Simulation summary

## wurtzite ZnO (P63mc), Re on Zn's site, charge +3, spin 1, about C3v symmetry, nucleus: Re with 5 O at 1.86 to 2.10 Å, part of the defect and with the most spin
DD-PBE0 on HSE06 geometries results
remark: transition-metal guests' couplings missed their lab check; the orbital term is left out, and may be large
anisotropic ¹⁸⁷Re hyperfine constant b (A∥ = a + 2b): 114 MHz

## wurtzite AlN, point defect Re_Al, charge -1, spin 5/2, about C3v symmetry, nucleus: Re with 4 N at 2.09 to 2.15 Å, part of the defect and with the most spin
DD-PBE0 on HSE06 geometries results
remark: transition-metal guests' couplings missed their lab check; the orbital term is left out, and may be large
anisotropic ¹⁸⁷Re hyperfine constant b (A∥ = a + 2b): -0.18 MHz